Calculated properties

transition-state theory on HSE06-D3(BJ)//r2SCAN+rVV10 gives the reaction O-H* + CoCp2 → O-Co(C5H5)* + CpH (CoCp2 = bis(cyclopentadienyl)cobalt) at a full inhibitor layer of bis(dimethylamino)dimethylsilane (bound by SiMe2(NMe2)2 + H* → SiC4H12N* + C2H7N; 0.7 per nm²) on methylated amorphous SiO₂ as a model for SiOCH, with 2.8 Si–CH₃ nm⁻² and 1.4 OH nm⁻² (1.45 nm² slab cell, gas phase at 10 Pa) (remark: not checked against measurements; from a constrained structure, not a true saddle; its electronic state is in doubt; one patch of a glass that a learned potential made; the slab may have a lower form; with estimated vibrations) a log10 of the net rate per site in s⁻¹, ignoring competing reactions (150 °C) of -14.2, a log10 of the net rate per site in s⁻¹, ignoring competing reactions (250 °C) of -11.5 and a log10 of the net rate per site in s⁻¹, ignoring competing reactions (350 °C) of -9.7.